First-principles data

CaPtSi (P4/nmm) by HSE06 -> density of states within about 0.4 eV of the Fermi level 0.426 states/eV per atom
Ir2GaGe (Pmc21), 1 + 1 superlattice by MS-B86bl -> density of states within about 0.4 eV of the Fermi level 0.324 states/eV per atom
Ba2Mg4CoPt (Amm2), 1 + 1 superlattice by HSE06 -> density of states within about 0.4 eV of the Fermi level 0.474 states/eV per atom, spin polarisation near the Fermi level 0.80 %, largest spin moment on one atom 1.925 μB
Ta2NbMo3 (R-3m) by r2SCAN -> density of states within about 0.4 eV of the Fermi level 0.710 states/eV per atom
CaLaGa4 (F-43m) by HSE12 -> density of states within about 0.4 eV of the Fermi level 0.435 states/eV per atom
Mg2YGe2 (I4/mmm) by HSE06 -> density of states within about 0.4 eV of the Fermi level 0.341 states/eV per atom
CoNiCuSn (Pm), 2 + 2 superlattice by r2SCAN -> density of states within about 0.4 eV of the Fermi level 0.658 states/eV per atom, spin polarisation near the Fermi level -32.53 %, largest spin moment on one atom 1.427 μB
Sc4AuAg2Cd (R-3m) by WC -> density of states within about 0.4 eV of the Fermi level 0.979 states/eV per atom